First-principles data

BaIrP(001) surface (Cmce, No. 64), 3.8 Å thin film by r2SCAN meta-GGA => ionization energy 4.50 eV
CHf2N4(10-11) surface (P-3m1, No. 164), 14.2 Å thin film by HSE06 hybrid DFT => ionization energy 6.23 eV